[PBEsol] tetragonal (P42/nmc) phase of ZrO2 doped with Ca on 3.12% of cation sites, with 1.56% of the O sites vacant for charge compensation, stress-free, one quasi-random Zr31CaO63 cell (remark: not checked against measurements): pseudocubic lattice parameter, shortest axis = 5.078 Å, intermediate pseudo-cubic cell parameter = 5.078 Å, longest pseudocubic axis = 5.169 Å
[rev-vdW-DF2//r2SCAN+rVV10] F-terminated α-Al2O3(0001) (10.2 F/nm²), reaction Al(C2H5)* + F* + C2H6(g) → Al(C2H5)2* + HF(g) at a top Al atom (originally bonded to 3 F and 3 O), in a rebuilt form of the surface, 1.37 nm² cell (remark: not checked against measurements; a state may be metastable; the starting site has a lower form; the surface has many rebuilt forms, and lower ones may exist): ΔE_uptake of the ligand = 2.93 eV